Formula	Symmetry	Case	Method	Remark	Result
a-HfO2 with a surface OH coverage of 6.7 per nm²	-	H2O adsorbed on a full inhibitor layer of methoxytrimethylsilane (bound by SiMe3(OMe) + H* → SiC3H9* + CH4O; 2.5 per nm²), 10 Pa gas pressure, 1.19 nm² cell	transition-state theory on ωB97M-V//r2SCAN+rVV10	r2SCAN+rVV10 missed its lab check on layers' densities and losses; one patch of a glass that a learned potential made	log10 of the equilibrium fractional coverage by the intact molecule at 250 °C, ignoring reactions -3.0
free pair of neutral sodium and antimony atoms	-	for the lowest-energy unrestricted determinant found	scalar-relativistic ωB97M-V	unlike r2SCAN's	net unpaired electron count at an internuclear distance of 1.6 Å 0.00
manganese atom replacing ruthenium at the Σ3 [1-10](112) symmetric tilt grain boundary in RuAl of CsCl type	-	solute on the most highly compressed Ru site, 0.87 nm² of boundary per solute atom	r2SCAN	not checked against measurements; the host has moments that may be an artifact	E_seg relative to a substitutional site in bulk RuAl (negative if bound) 0.21 eV
interstitial Sn in amorphous Al2O3	-	q = +2 e, averaged over the simulation cells	r2SCAN	a learned potential made the glass	q_Bader(Sn) at the migration saddle 1.38 e; total magnetization at the diffusion saddle point 0 Bohr magnetons; NN distance of Sn (migration transition state, TS) 2.05 Å; glass strain energy at the top of the migration barrier 5.92 eV
non-crystalline InGaZnO4 formed by cooling at 270 kelvin per picosecond	-	O atom (of a hydroxyl; neighbours In at 2.10 Å (which has 6 O), In at 2.13 Å (5 O); H at 0.977 Å; 0.98 Å from the defect) at an O vacancy holding two H (charge +2; as one H on metal and a hydroxyl; the missing O was bonded to 3 Zn; nearest metals Zn at 1.8 Å, Zn at 2.2 Å, Zn at 2.5 Å, Zn at 3.2 Å and In at 3.7 Å)	LAK ΔSCF on r2SCAN geometries	a learned potential made the glass; without the cell's charged background, about 0.2 eV higher per unit of positive charge	oxygen 1s core-level binding energy minus its mean value in the film without defects 1.62 eV
glassy Si4O5N2	-	one H2 molecule	rev-vdW-DF2 on r2SCAN+rVV10 geometries	not checked against measurements; a learned potential made the glass	solution energy at the most stable site (relative to the free gas, negative if bound, median of 5 cells) -0.12 eV
pristine W(110)	-	ordered monolayer of the phosphonic acid C4H11O3P (R-PO(OH)2 → RPO3* + H2, R = butyl), 4.72 × 10¹⁴ molecules/cm², 1 per cell	optB88-vdW on rev-vdW-DF2 geometries	not checked against measurements	reaction energy per molecule relative to the uncoated surface and gas-phase molecules (negative = favorable) -3.91 eV
acac_ad + H2O2_ad → Hacac_ad + OOH_ad on the (111) surface of Ir	-	Hacac: acetylacetone (enol), acac: acetylacetonate	r2SCAN+rVV10//rev-vdW-DF2	the same calculation in rev-vdW-DF2 missed its lab check; a lower minimum lies just before the saddle; the top lies below the separated reactants or products	barrier height from the separately adsorbed reactants -0.11 eV
SiO2 on Si3N4	-	Si atom (bonded to 4 O at 1.61 to 1.63 Å; 5.8 Å into the amorphous SiO2 from the interface) in a stack	HSE06	one small model of the interface	ground-state intrinsic atomic orbital (IAO) charge on the silicon atom 1.84 e
amorphous SiO2 with 4.1 OH per nm²	-	band of the antisymmetric Si-O stretch of O bonded to two Si (one mode per cell) at the reacting site after the step O-H* + SiMe3Cl → O-SiMe3* + HCl, 1.5 nm² cell	r2SCAN+rVV10	not checked against measurements; one small patch, and a learned potential made the glass; the product may have lower forms	IIR per cell (E ⊥ surface) 230 km/mol
rutile TiO2 with 7 Sn for Ti in 8 formula units	-	one quasi-random cell, stress-free, space group Immm	r2SCAN+rVV10	not checked against measurements	ECoN(Ti) 6; maximum displacement of titanium atoms from their ideal sites 0.00 Å; maximum displacement of oxygen atoms from their ideal sites 0.08 Å
orthorhombic CaSnO3	-	-	PBEsol	-	ε(0) (at 0 K) 18.6
gas-phase dissociative electron attachment e⁻ + 1,2,4,5-C6H2F4 → C6H2F3 (SMILES Fc1[c]cc(F)c(F)c1) + F⁻	-	parent molecule: 1,2,4,5-tetrafluorobenzene	B2GP-PLYP-D3(BJ)//ωB97X-D3(BJ)	not checked against measurements	thermochemical threshold Eth(0 K) 1.96 eV
H/InP(110) with 5.4 H atoms nm⁻² adsorbed on the originally clean surface	-	1.47 nm^2 surface supercell	r2SCAN+rVV10	-	mean Bader charge before modification of surface P bonded to 1 H of the added atoms -0.82 e; average Bader charge on surface P atoms with 1 added H, after surface modification -0.16 e; initial mean bond distance to back-bonded In neighbors, intact bonds, for surface P that takes up 1 added H 2.528 Å; final mean length of surviving P–In back bonds at surface P coordinated by 1 added H 2.595 Å
Gd-doped polar orthorhombic Hf0.5Zr0.5O2 (Pca2₁) with Gd on 12.5% of cation sites and charge-compensating vacancies on 3.12% of O sites	-	Hf14Zr14Gd4O62 SQS (one configuration), (111) film, in-plane strain +2% biaxial, single domain, long axis labelled 1, polarization axis labelled 3 with its sense taken from the fluorite parent	r2SCAN	not checked against measurements; the polar phase is strongly distorted; functionals disagree widely	e33 piezoelectric coefficient -0.58 C m⁻²
wurtzite AlN	No. 186	Ge(Al)-V(N) pair, charge 0, atom: Al with 3 N at 1.89 to 1.91 Å, 1.8 Å from the defect	r2SCAN	the vacancy's electrons may be shared out unevenly	QTAIM atomic charge of Al in the ground state 1.85 e; change in Al Bader charge relative to the perfect crystal -0.56 e